Computed values

| Crystal | Space group | Theory | Rigidity modulus [GPa] | E-modulus [GPa] |
|---|---|---|---|---|
| BaCu4Se3 | Cmcm | r2SCAN meta-GGA | 20 | 55 |
| ErSiBO5 | No. 14 | r2SCAN meta-GGA | 92 | 232 |
| Na2Li2Zn3S5 | No. 160 | r2SCAN meta-GGA | 29 | 73 |
| Ge4Si5O18 | No. 5 | r2SCAN meta-GGA | 36 | 84 |
| TlBi6FeGe4Te18 | No. 164 | r²SCAN+rVV10 | 9 | 23 |
| La4Ni3Ir | No. 164 | r2SCAN meta-GGA | 13 | 34 |
| HfZr4N4 | I4/m | r2SCAN meta-GGA | 123 | 311 |
| TlScGeS4 | P21 | r2SCAN meta-GGA | 16 | 40 |
| RbHgI3 | No. 14 | r²SCAN+rVV10 | 5 | 12 |
| BiCr8TiSn7As7O48 | No. 5 | r²SCAN+U | 116 | 296 |
| HfV4O6 | No. 62 | r²SCAN+U | 88 | 225 |
| Ba2Hf3O8 | C2/m | r2SCAN meta-GGA | 42 | 113 |